r2SCAN+rVV10, with faces that a learned potential relaxed and DFT didn't run on TbAlGe₂O₇ (No. 14), face: (0 1 1) finished: 5 nm particle formation energy from slabs optimized with a machine learning potential rather than DFT = -2.598 eV atom⁻¹
r2SCAN+rVV10 run on Sb₂TeSe₅ (No. 63) finished: crystallographic density Dx = 5.01 g/cm3, energy above the convex hull of competing phases = 125 meV per atom, E_coh = 2.76 eV atom⁻¹, DOS at EF = 0.16 per eV per atom
r²SCAN run on barium zinc niobium oxide Ba₃ZnNb₂O₉ (No. 164), (011̄2) surface plane (remark: may be polar) finished: surface energy per unit area = 1.37 J m-2
r²SCAN run on barium platinum arsenide BaPt₄As₆ (No. 15) finished: minimum anti-site pair energy = 3.42 eV
r²SCAN run on intermetallic Ca₂Rh₁₂Sn₇ (No. 174) finished: mean energy for a set of vacant lattice sites = 0.73 eV
r²SCAN run on La2ZnSb4 (P-4m2) finished: calculated energy gap = 0.00 eV
G₀W₀@r2SCAN run on scandium aluminum oxide Sc₄Al₂O₉ (No. 14), start: r²SCAN finished: minimum direct band gap Eg (G0W0 on r2SCAN) = 7.28 eV, Eg,dir − Eg (G0W0 on r2SCAN) = 0.04 eV
the study of a defect (r2SCAN, against HSE06's band edges) run on strontium niobium oxide SrNb₈O₁₄ (No. 55), Si at an interstitial site finished: defect formation energy for a midgap Fermi level, minimized over the allowed atomic chemical potentials = 1.09 eV, interstitial E_f at EF = Eg/2 (elemental chemical potential) = 0.03 eV